When Ga2NAs (space group R3m) is calculated with DFT-PBEsol, the B0 is 96 GPa.

We ran DFT (LDA) on MgLaCuP2 (space group P3m1, no. 156) and found that its formation energy from the elements is -0.93 eV per atom.